Calculated properties

formula	symmetry	system	functional	electron work function [eV]
Co3Ru intermetallic	P-6m2, No. 187	(0001) slab, Co termination above Co and Co	r2SCAN meta-GGA	4.70
Sc2Rh5P2 (scandium rhodium phosphide)	P4/mmm, No. 123	(100) slab, Sc2Rh2 termination above Rh3P2	r2SCAN meta-GGA	4.21
Ba3Zn4Ge4 (barium zinc germanide)	Immm, No. 71	(010) slab, Ba3Zn4Ge4 termination above Ba3Zn4Ge4	r2SCAN meta-GGA	3.37
MgPd2Cu intermetallic	Fm-3m, No. 225	(100) slab, 2 Pd termination above MgCu	r2SCAN meta-GGA	4.41
La2Zn17 intermetallic	R-3m, No. 166	(11-20) slab, a half layer of Zn termination above Zn	r2SCAN meta-GGA	4.26
NdCoC2 (neodymium cobalt carbide)	Cc, No. 9	(110) slab, a half layer of Nd termination above Co	r2SCAN meta-GGA	2.30
SnGaPdIrSr(101)	P4/nmm, No. 129	PdGa termination above Ir	r2SCAN meta-GGA	4.58
Ca6In2O (calcium indium oxide)	Fm-3m, No. 225	(111) slab, Ca3In termination above O	r2SCAN meta-GGA	3.55